DFT results

Crystal  Symmetry  Case  Functional  Remark  Result
alpha-BeI2  Ibam  interstitial H, in the growth that favours it most  r2SCAN+rVV10 with HSE06 band edges  -  E_form at the VBM (q = +1) 0.66 eV; E_form at the VBM (q = 0) 2.92 eV; E_form at the VBM (q = -1) 3.90 eV
Ba3CdTa2O9 (barium cadmium tantalate)  P-3m1  (10-10) facet, half a plane of BaCdO termination above 2 O  r²SCAN  -  surface energy γ 1.10 J/m^2
CsCl-type VTc  -  neutral vanadium-site vacancy, V-rich chemical potentials  r²SCAN  -  unrelaxed defect formation energy 4.11 eV; variation of the total magnetic moment 0.0 μB
C15 HfCo2  Fd-3m  (111) surface, ending in half a plane of Hf over Co and, on the other side, ending in half a plane of Hf over 3 Co  r²SCAN  -  average surface energy 2.67 J/m^2; mean tensile surface stress averaged over in-plane directions 3.0 N/m
As4 Be1 Cd1 Sn2  I-4  lithium on the beryllium site  r2SCAN+rVV10 with HSE06 band edges  -  (0/-) level relative to the valence band maximum 0.02 eV; (0/-) level's depth below the conduction band minimum 0.81 eV
C1 N4 Si2  Aea2  iron interstitial  r2SCAN with HSE06 band edges  -  (-/2-) level relative to the valence band maximum 4.45 eV; (-/2-) level's depth below the conduction band minimum 1.32 eV; (2-/3-) level relative to the valence band maximum 5.43 eV; (2-/3-) level's depth below the conduction band minimum 0.35 eV
In1 Ni1 O6 Sr3  C2/c  (0 1 0) facet, 2 Sr termination above 2 O  r2SCAN+U  -  shift of the outer Sr atoms toward the vacuum, relative to the slab midplane -0.21 Å
Hg2 Mg1 Te3  Cmc21  tellurium-site vacancy, 8b site (0.16, 0.33, 0.87)  DD-RSH-CAM  further charges may be stable  (2+/0) level relative to the valence band maximum 0.77 eV; (2+/0) level's depth below the conduction band minimum 0.68 eV
Al5 C3 N1  P63/mmc  hydrogen interstitial  r2SCAN with HSE06 band edges  -  (+/-) level relative to the valence band maximum 1.71 eV; (+/-) level's depth below the conduction band minimum 0.61 eV
Ni2 P2 Sr1  I4/mmm  (1 0 1) facet, P termination above Ni  r²SCAN  -  surface energy γ 0.95 J/m^2
Ba2ZrF8  Pnma  (001) surface, ending in F over 2 F, from the bulk band edges  r²SCAN  -  E_vac − E_VBM 8.25 eV
o'-phosphoric anhydride  Pnma  carbon on the oxygen site, 8d (0.13, 0.0, 0.29), at the defect's most favourable chemical potentials  r2SCAN+rVV10 with HSE06 band edges  -  E_form (E_F at midgap) 3.93 eV